Computed values

| formula | space group | functional | largest shear thickness coupling k2 [%] | largest clamped film e31f [C/m²] | largest harvesting figure [GPa] |
|---|---|---|---|---|---|
| tetragonal Al2BiP | No. 122 | r2SCAN+rVV10 and r2SCAN | 0.3 | 0.13 | 0.14 |
| orthorhombic Rb6Si10O23 | No. 38 | r2SCAN | 0.4 | 0.11 | 0.2 |
| 10H-silicon carbide | No. 156 | r2SCAN | 0.0 | 0.03 | 0 |
| tetragonal ordered PtSe0.5S0.5 | No. 115 | r2SCAN | 0.6 | 0.23 | 0.41 |
| AgAl5S8 | F-43m | r2SCAN | 0.8 | 0.20 | 0.43 |
| plumboselite (Pb3O2(SeO3)) | Cmc21 | r2SCAN+rVV10 and r2SCAN | 4.3 | 0.61 | 1.8 |
| Al5O6(BO3) | Cmc21 | r2SCAN | 0.3 | 0.16 | 0.4 |
| Cu2CdGeTeS3 | Cm | r2SCAN | 1.0 | 0.20 | 0.4 |
| monoclinic Cd(OH)2 (cadmium hydroxide) | No. 8 | r2SCAN | 22.5 | 0.69 | 6.5 |
| monoclinic ordered Sr0.25Ca0.75SnO3 | No. 6 | r2SCAN | 0.2 | 0.16 | 0.17 |
| tetragonal AgZnVO4 | No. 82 | r2SCAN | 5.8 | 0.41 | 2.0 |
| tetragonal ordered CdTe0.5S0.5 | No. 122 | r2SCAN+rVV10 and r2SCAN | 2.1 | 0.22 | 0.5 |
| rhombohedral SrCa2WO6 | No. 146 | r2SCAN | 5.3 | 0.41 | 1.3 |
| cubic ordered Mg0.25Cd0.75O | No. 215 | r2SCAN | 19.3 | 1.04 | 12.1 |
| monoclinic Bi7O5F11 | No. 5 | r2SCAN | 0.6 | 0.52 | 0.7 |
| tetragonal AgZn2GaTe4 | No. 121 | r2SCAN+rVV10 and r2SCAN | 0.1 | 0.07 | 0.05 |